DFT results

Formula & Symmetry & Method & Result & lab value \\
\hline
AlCNSi & P3m1 & r2SCAN shifted to the HSE06 gap & refractive index at long wavelengths 2.26; electronic permittivity 5.11; refractive index at 589 nm 2.31; birefringence at long wavelengths 0.006; birefringence at 589 nm 0.007; Abbe number 34 & - \\
CoO₄Rb₄ & P1̄ & r2SCAN+U shifted to the HSE06 gap & refractive index at long wavelengths 1.78; electronic permittivity 3.16; refractive index at 589 nm 1.85; birefringence at long wavelengths 0.032; birefringence at 589 nm 0.036; Abbe number 13 & - \\
AcCeN₄Ta & Cmcm & r2SCAN shifted to the HSE06 gap & refractive index at long wavelengths 3.23; electronic permittivity 10.5; refractive index at 589 nm 3.69; birefringence at long wavelengths 0.135; birefringence at 589 nm 0.679; onset of direct absorption at 1 per μm 1.28 eV & - \\
Cl₂FrHg & I4mm & r2SCAN+rVV10 shifted to the HSE06 gap & refractive index at long wavelengths 2.39; electronic permittivity 5.69; refractive index at 589 nm 2.30; birefringence at long wavelengths 0.350; birefringence at 589 nm 0.157; onset of direct absorption at 1 per μm 0.92 eV & - \\
NiSbY & F4̄3m & r2SCAN shifted to the HSE06 gap & refractive index at long wavelengths 3.97; electronic permittivity 15.8; refractive index at 589 nm 4.49; onset of direct absorption at 1 per μm 1.50 eV; calculated onset above band gap 1.06 eV; onset of direct absorption at 10 per μm 1.54 eV & - \\
BiNbO₄ & C2/c & r2SCAN shifted to the HSE06 gap & refractive index at long wavelengths 2.36; electronic permittivity 5.59; refractive index at 589 nm 2.47; birefringence at long wavelengths 0.191; birefringence at 589 nm 0.225; Abbe number 18 & - \\
Cl₅PbRb₃ & Pnma & r2SCAN shifted to the HSE06 gap + SOC & refractive index at long wavelengths 1.77; electronic permittivity 3.13; refractive index at 589 nm 1.81; birefringence at long wavelengths 0.031; birefringence at 589 nm 0.036; Abbe number 26 & - \\
PoRb₂ & Fm3̄m & r2SCAN+rVV10 shifted to the HSE06 gap & refractive index at long wavelengths 1.96; electronic permittivity 3.84; refractive index at 589 nm 2.17; onset of direct absorption at 1 per μm 2.38 eV; calculated onset above band gap 0.19 eV; onset of direct absorption at 10 per μm 3.07 eV & - \\
Ba₂CuPaS₅ & Cmc2₁ & r2SCAN+rVV10 shifted to the HSE06 gap & refractive index at long wavelengths 2.53; electronic permittivity 6.41; refractive index at 589 nm 2.69; birefringence at long wavelengths 0.231; birefringence at 589 nm 0.251; onset of direct absorption at 1 per μm 1.56 eV & - \\
C₃GdNa₃O₉ & Ama2 & r2SCAN shifted to the HSE06 gap & refractive index at long wavelengths 1.57; electronic permittivity 2.47; refractive index at 589 nm 1.58; birefringence at long wavelengths 0.053; birefringence at 589 nm 0.055; Abbe number 72 & - \\
BrIn₅S₅ & Pmn2₁ & r2SCAN shifted to the HSE06 gap & refractive index at long wavelengths 2.68; electronic permittivity 7.17; refractive index at 589 nm 2.97; birefringence at long wavelengths 0.094; birefringence at 589 nm 0.168; onset of direct absorption at 1 per μm 1.94 eV & - \\
AcUZrO6 & P-31c & r2SCAN+U shifted to the HSE06 gap & refractive index at long wavelengths 1.97; electronic permittivity 3.87; refractive index at 589 nm 2.00; birefringence at long wavelengths 0.127; birefringence at 589 nm 0.139; Abbe number 37 & - \\
Ba₃O₉Pu₂Sr & C2/m & r2SCAN shifted to the HSE06 gap & refractive index at long wavelengths 2.04; electronic permittivity 4.16; refractive index at 589 nm 2.10; birefringence at long wavelengths 0.011; birefringence at 589 nm 0.018; onset of direct absorption at 1 per μm 2.86 eV & - \\
Al₃RhS₆ & R3̄ & r2SCAN shifted to the HSE06 gap & refractive index at long wavelengths 2.92; electronic permittivity 8.55; refractive index at 589 nm 3.43; birefringence at long wavelengths 0.307; birefringence at 589 nm 0.517; onset of direct absorption at 1 per μm 2.20 eV & - \\
RbZn4As3 & P4/mmm & r2SCAN shifted to the HSE06 gap & refractive index at long wavelengths 3.18; electronic permittivity 10.1; refractive index at 589 nm 3.76; birefringence at long wavelengths 0.116; birefringence at 589 nm 0.173; onset of direct absorption at 1 per μm 1.73 eV & - \\
HgP2H4 & Cc & r2SCAN shifted to the HSE06 gap & refractive index at long wavelengths 2.06; electronic permittivity 4.26; refractive index at 589 nm 2.19; birefringence at long wavelengths 0.203; birefringence at 589 nm 0.270; Abbe number 11 & - \\
CaO₃Zr & R3̄c & r2SCAN shifted to the HSE06 gap & refractive index at long wavelengths 1.98; electronic permittivity 3.92; refractive index at 589 nm 2.02; birefringence at long wavelengths 0.041; birefringence at 589 nm 0.043; Abbe number 38 & CaO3Zr (orthorhombic perovskite, Pnma): refractive index = 2.05 (at 589 nm, least principal value) \\
CoO₃Rb₂ & Cmce & r2SCAN+U shifted to the HSE06 gap & refractive index at long wavelengths 1.90; electronic permittivity 3.61; refractive index at 589 nm 2.01; birefringence at long wavelengths 0.045; birefringence at 589 nm 0.052; Abbe number 8.7 & - \\
Cl₆F₂Ir & P2₁/c & r2SCAN+rVV10 shifted to the HSE06 gap & refractive index at long wavelengths 2.38; electronic permittivity 5.66; refractive index at 589 nm 2.49; birefringence at long wavelengths 1.117; birefringence at 589 nm 1.221; onset of direct absorption at 1 per μm 1.72 eV & - \\
Ni₃O₂₄P₆Sn₂Ti & R3 & r2SCAN+U shifted to the HSE06 gap & refractive index at long wavelengths 1.78; electronic permittivity 3.17; refractive index at 589 nm 1.82; birefringence at long wavelengths 0.067; birefringence at 589 nm 0.071; Abbe number 28 & - \\
RbAlSiO4 & Pna21 & r2SCAN shifted to the HSE06 gap & refractive index at long wavelengths 1.53; electronic permittivity 2.36; refractive index at 589 nm 1.54; birefringence at long wavelengths 0.005; birefringence at 589 nm 0.005; Abbe number 76 & refractive index = 1.53 (at 589 nm, in the basal plane) \\
La2AgIrO6 & R-3 & r2SCAN shifted to the HSE06 gap & refractive index at long wavelengths 2.90; electronic permittivity 8.42; refractive index at 589 nm 2.18; birefringence at long wavelengths 0.161; birefringence at 589 nm 0.283; onset of direct absorption at 1 per μm 1.34 eV & - \\
Ag₄F₇Pd & P1 & r2SCAN shifted to the HSE06 gap & refractive index at long wavelengths 2.30; electronic permittivity 5.30; refractive index at 589 nm 1.54; birefringence at long wavelengths 0.783; birefringence at 589 nm 0.660; onset of direct absorption at 1 per μm 1.47 eV & - \\
F₈Hg₂Os & P1̄ & r2SCAN shifted to the HSE06 gap & refractive index at long wavelengths 2.04; electronic permittivity 4.17; refractive index at 589 nm 1.79; birefringence at long wavelengths 0.675; birefringence at 589 nm 0.172; onset of direct absorption at 1 per μm 1.50 eV & - \\
PbLaInCl6 & P-31c & r2SCAN+rVV10 shifted to the HSE06 gap & refractive index at long wavelengths 1.88; electronic permittivity 3.52; refractive index at 589 nm 1.93; birefringence at long wavelengths 0.053; birefringence at 589 nm 0.056; Abbe number 22 & - \\
CrO₉P₃ & Cc & r2SCAN+U shifted to the HSE06 gap & refractive index at long wavelengths 1.64; electronic permittivity 2.69; refractive index at 589 nm 1.66; birefringence at long wavelengths 0.028; birefringence at 589 nm 0.031; Abbe number 59 & - \\
C₁₈H₁₄CuN₈ & P1̄ & r2SCAN+rVV10 shifted to the HSE06 gap & refractive index at long wavelengths 1.73; electronic permittivity 2.98; refractive index at 589 nm 1.76; birefringence at long wavelengths 0.225; birefringence at 589 nm 0.249; Abbe number 32 & - \\
HSe₂V & R3m & r2SCAN+rVV10 shifted to the HSE06 gap & refractive index at long wavelengths 3.60; electronic permittivity 12.9; refractive index at 589 nm 4.39; birefringence at long wavelengths 0.535; birefringence at 589 nm 1.022; onset of direct absorption at 1 per μm 2.37 eV & - \\
AgAl₂LiSe₄ & I4̄ & r2SCAN shifted to the HSE06 gap & refractive index at long wavelengths 2.29; electronic permittivity 5.26; refractive index at 589 nm 2.41; birefringence at long wavelengths 0.024; birefringence at 589 nm 0.025; Abbe number 15 & - \\
CrNpO₆Y & P3̄1c & r2SCAN shifted to the HSE06 gap & refractive index at long wavelengths 2.20; electronic permittivity 4.82; refractive index at 589 nm 2.30; birefringence at long wavelengths 0.239; birefringence at 589 nm 0.296; Abbe number 14 & - \\
C₁₃H₁₄CuN₂O₆ & P1̄ & r2SCAN+rVV10 shifted to the HSE06 gap & refractive index at long wavelengths 1.92; electronic permittivity 3.69; refractive index at 589 nm 2.18; birefringence at long wavelengths 0.756; birefringence at 589 nm 1.217; onset of direct absorption at 1 per μm 2.39 eV & - \\
CoHf₂N₄Sr & Cmcm & r2SCAN shifted to the HSE06 gap & refractive index at long wavelengths 3.29; electronic permittivity 10.9; refractive index at 589 nm 3.08; birefringence at long wavelengths 0.479; birefringence at 589 nm 0.456; onset of direct absorption at 1 per μm 1.56 eV & - \\